Simulation summary

Q: What does r2SCAN meta-GGA give for a dilute Th impurity in hexagonal close-packed Zr?
A: The solution energy of Th on the Zr site is 0.49 eV, the enthalpy of solution of Th substituting for Zr at the solubility limit is 0.49 eV, the volume change per Th atom substituting for Zr is 7.9 Å^3 and the binding energy between a vacancy and substitutional thorium on the zirconium site is 0.31 eV.